gaseous Mo(CO)5, name: pentacarbonylmolybdenum
functional: ωB97X-D3(BJ)
zero-point energy: 1.131 eV